First-principles data

lithium cadmium indium selenide LiCd2InSe4 [#121] | DFT-HSE06 | calculated VBM–CBM gap: 2.08 eV
SnSeTe [#164] | DFT-HSE06 | density of electronic states g(E) within roughly 0.2 eV on either side of the Fermi level: 0.419 states/eV per atom
AlHf4N4 [I4/m], at 8 GPa | DFT-r2SCAN | ΔV/V: -3.390 %
Cd2HgSeTe2 [Imm2] | PET-OMAD-S (machine-learned potential) | V/N: 32.3 Å³ per atom
intermetallic Mg8Ir2MnCu [#89] | vdW-DF-cx (remark: not the ground state) | density of electronic states g(E) within roughly 0.4 eV on either side of the Fermi level: 0.532 states/eV per atom | spin polarisation in the vicinity of the Fermi level: -37.51 % | largest atomic spin magnetic moment: 3.789 μB
MoLuO4Br [#2], +0.8% uniaxial strain along [001] | DFT-r2SCAN | lowest ω_opt(Γ) (< 0 if imaginary): 51.46 cm^-1
Ga3Al3P2As4 [P3m1] | optPBE-vdW | reciprocal of the direction-averaged inverse hole effective mass: 0.183 m_0
ordered ZnSn0.5Si0.5O3 [#146] | DFT-r2SCAN | cell length a: 5.060 angstrom | lattice parameter c: 13.25 angstrom | mass density: 6.334 g/cm³ | mean NN distance: 1.861 angstrom | minimum first-shell distance around O: 1.791 angstrom | d_max from O to its first coordination shell: 2.030 angstrom
Ba2OsInO6 [Fm-3m] | DFT-PBEsol (remark: not the ground state) | largest atomic spin magnetic moment: 1.483 μB
NiCuP2 [P-3m1] | PET-OMat-S (machine-learned potential) (remark: without LO-TO splitting) | highest phonon wavenumber at q = 0 (without LO–TO splitting): 316 cm^-1
Sc3InS6 [R3] | DFT (LDA) (remark: without LO-TO splitting) | highest phonon wavenumber at q = 0 (without LO–TO splitting): 355 cm^-1
NbScSrBaO6 [#8], +0.5% biaxial strain in the (001) plane | DFT-r2SCAN | cell length a: 10.03 angstrom | length of lattice vector b: 5.800 angstrom | lattice parameter c: 5.777 angstrom | mass density: 5.574 g/cm³ | mean NN distance: 2.144 angstrom | minimum first-shell distance around Sr: 2.639 angstrom
chalcopyrite BeSiN2 | DFT-PBEsol | lowest ω_opt(Γ) (< 0 if imaginary): 433.2 cm^-1 | mean electronic dielectric constant ε_∞: 4.618 | isotropically averaged refractive index n(λ → ∞): 2.149 | n_e − n_o: 0.010
intermetallic Y2AuAg3 [#99] | PET-OMat-S (machine-learned potential) | V/N: 21.6 Å³ per atom
intermetallic PtAl5 [#164] | HSE12s | calculated VBM–CBM gap: 0.00 eV
intermetallic TaMoRuPt [#47] | DFT-r2SCAN | density of electronic states g(E) within roughly 0.2 eV on either side of the Fermi level: 0.696 states/eV per atom | average band velocity magnitude at E_F: 5.891 10⁵ m/s
ordered HgGe0.5Si0.5Bi2 [#82] | DFT-r2SCAN | V/N: 34.5 Å³ per atom
intermetallic V2PdCu [#123], on the lattice of V2NiCu | DFT-PBEsol | density of electronic states g(E) within roughly 0.2 eV on either side of the Fermi level: 0.940 states/eV per atom | average band velocity magnitude at E_F: 3.711 10⁵ m/s | free-carrier plasma energy averaged over all directions: 6.084 eV | bare in-plane plasma frequency ω_p,ab: 6.644 eV | Drude plasma frequency for light polarized along c: 4.772 eV | orientation-averaged ρλ product: 5.982 10⁻¹⁶ Ω m²
intermetallic ScZrV2Bi2 [#107] | DFT-HSE06 | E_form: -0.27 eV atom⁻¹
InTi4C2S [#187] | r²SCAN+rVV10 | density of electronic states g(E) within roughly 0.2 eV on either side of the Fermi level: 0.262 states/eV per atom
cesium gold antimonide Cs2AuSb [#63] | DFT-HSE06 | calculated VBM–CBM gap: 1.72 eV
Li2AgBiF6 [R3] | PET-MAD-S 1.6+D3(BJ) (machine-learned potential) | E_form: -2.57 eV atom⁻¹
intermetallic CaZnAl4 [#216] | PET-OMAD-S (machine-learned potential) | lowest ω_opt(Γ) (< 0 if imaginary): -33.19 cm^-1
CaLa2Ir [R3m], at 4 GPa | DFT-HSE06 | lowest ω_opt(Γ) (< 0 if imaginary): 66.72 cm^-1
intermetallic Co2AlRu3Cu2 [#107] | DFT (LDA) (remark: doubtful: it includes the strain energy of another functional's geometry) | alloy formation enthalpy from the P4/mmm parent compounds CoRu2Cu and CoAl2Cu: -31.58 meV atom⁻¹
ordered Hg0.25Cd0.75Se0.5Te0.5 [#35] | DFT-r2SCAN | mass density: 6.145 g/cm³ | mean NN distance: 2.715 angstrom | cell length a: 9.006 angstrom | length of lattice vector b: 9.007 angstrom | lattice parameter c: 6.336 angstrom | avg. NN distance at the Hg site (4 neighbors): 2.771 angstrom
intermetallic ScNbCo4 [#216], +1% biaxial strain in the (110) plane | DFT-PBEsol | density of electronic states g(E) within roughly 0.2 eV on either side of the Fermi level: 1.299 states/eV per atom | E_strain: 3.105 meV atom⁻¹ | mean in-plane normal stress in the tension-positive convention: 3.843 GPa
BaSrAgBi [F-43m] | MACE-MPA-0 (machine-learned potential) | arithmetic mean of the Voigt and Reuss shear moduli: 12.61 GPa | E_Hill: 32.33 GPa | elastic stiffness c11: 46.56 GPa | elastic stiffness c12: 13.76 GPa | elastic stiffness c44: 10.57 GPa | ν_H: 0.282
ordered K2Si0.5Ge0.5Sb2 [#23] | MS2 | calculated minimum direct band gap: 0.713 eV
WMnNiAl [F-43m] | DFT-HSE06 (remark: without LO-TO splitting) | highest phonon wavenumber at q = 0 (without LO–TO splitting): 333 cm^-1
ZnN2F2 [#12], at 2 GPa | rVV10 | ΔV/V: -7.189 %
zinc tin telluride Zn4SnTe5 [#139] | optB86b-vdW | density of electronic states g(E) within roughly 0.2 eV on either side of the Fermi level: 0.310 states/eV per atom